First-principles data

| Crystal | Space group | Functional | Remark | Result |
|---|---|---|---|---|
| Rb2SeF6 | Fm-3m | HSE06 | - | volume per atom 18.9 Å³/atom |
| trigonal Mg<sub>2</sub>Zn<sub>2</sub>S<sub>3</sub>Se | P3m1 | r2SCAN | without LO-TO splitting | maximum zone-center phonon frequency (no LO-TO splitting) 390 cm⁻¹ |
| PtAg2 | I4/mmm | SCAN | - | N(E) within ~0.2 eV of E<sub>F</sub> 0.357 states/eV per atom; Fermi velocity averaged over the Fermi surface 9.324 10⁵ m/s |
| tetragonal Ga<sub>2</sub>NP | P-4m2 | HSE06 | - | calculated minimum direct energy gap 1.393 eV |